Task: estimate the r²SCAN result for rhombohedral TlYTe2 [R-3m].
Answer: optical dielectric constant calculated with r2SCAN 8.87

Q: What does r²SCAN give for monoclinic In3AsSe3 [Cm]?
A: The optical dielectric constant calculated with r2SCAN is 8.29.

Task: estimate the r²SCAN result for tetragonal AgZn2GaTe4 [P-42m].
Answer: optical dielectric constant calculated with r2SCAN 9.24

Q: What does r²SCAN give for rhombohedral Ra2AcTaO6 [R3]?
A: The optical dielectric constant calculated with r2SCAN is 3.97.

Q: What does r²SCAN give for trigonal LiLuMgN2 [P3m1]?
A: The optical dielectric constant calculated with r2SCAN is 6.17.

Q: What does r²SCAN give for tetragonal RbAuF4 [I4/mcm]?
A: The optical dielectric constant calculated with r2SCAN is 2.24.

Task: estimate the r²SCAN result for trigonal CaMg2As2 [P-3m1].
Answer: optical dielectric constant calculated with r2SCAN 7.67

Task: estimate the r²SCAN result for orthorhombic CsH2PO4 [Fdd2].
Answer: optical dielectric constant calculated with r2SCAN 2.34

Q: What does r²SCAN give for tetragonal CsNa2BP2 [I4/mmm]?
A: The optical dielectric constant calculated with r2SCAN is 4.46.

Q: What does r²SCAN give for monoclinic KCu3Se2 [C2/m]?
A: The optical dielectric constant calculated with r2SCAN is 8.41.

Task: estimate the r²SCAN result for tetragonal CuGaI4 [I-4].
Answer: optical dielectric constant calculated with r2SCAN 4.87

Q: What does r²SCAN give for monoclinic BaPb(CO3)2 [Pm]?
A: The optical dielectric constant calculated with r2SCAN is 3.16.

Q: What does r²SCAN give for monoclinic KCu3Te2 [C2/m]?
A: The optical dielectric constant calculated with r2SCAN is 8.61.

Q: What does r²SCAN give for cubic ZnIr2Te4 [Fd-3m]?
A: The optical dielectric constant calculated with r2SCAN is 14.84.

Task: estimate the r²SCAN result for orthorhombic ordered Rb0.5Li0.5CuBr2 [I222].
Answer: optical dielectric constant calculated with r2SCAN 3.33

Task: estimate the r²SCAN result for TlCl [I41/amd].
Answer: optical dielectric constant calculated with r2SCAN 4.74
Experimentally, TlCl (Pm-3m) has an electronic permittivity of 5 (square of refractive index, labelled sodium D line).